vacancy-ordered double perovskite Cs2HfBr6 [Fm-3m] by r²SCAN+rVV10, averaged at 300 K => mean hole mass 1.67 mₑ
monoclinic NiCr2Se2S2 [C2/m, No. 12] by r²SCAN+rVV10, averaged at 300 K => mean hole mass 0.68 mₑ
hexagonal Ca2CuZn2P3 [P63/mmc, No. 194] by r²SCAN, averaged at 300 K => mean hole mass 0.33 mₑ
rhombohedral MgZrN2 [R-3m, No. 166] by r²SCAN, averaged at 300 K => mean hole mass 0.97 mₑ
orthorhombic SiSe2 (silicon diselenide) [Pna21, No. 33] by r²SCAN+rVV10, averaged at 300 K => mean hole mass 1.12 mₑ
monoclinic ZrSe3 (zirconium triselenide) [P21/m, No. 11] by r²SCAN+rVV10, averaged at 300 K => mean hole mass 0.62 mₑ
tetragonal LiIBr2 [P42/m, No. 84] by r²SCAN+D4, averaged at 300 K => mean hole mass 1.49 mₑ
tetragonal MgIn2Te4 (magnesium indium telluride) [I-42m, No. 121] by r²SCAN+rVV10, averaged at 300 K => mean hole mass 0.56 mₑ
Li4AgCl5 [C2/m] by r²SCAN+rVV10, averaged at 300 K => mean hole mass 3.30 mₑ
RbMg4Sb3 [P4/mmm] by r²SCAN+rVV10, averaged at 300 K => mean hole mass 0.65 mₑ
tetragonal Li4CaN2 [I41/amd, No. 141] by r²SCAN, without spin-orbit coupling, averaged at 300 K => mean hole mass 3.37 mₑ
hexagonal SiAs (silicon arsenide) [P63/mmc, No. 194] by r²SCAN+rVV10, averaged at 300 K => mean hole mass 0.319 mₑ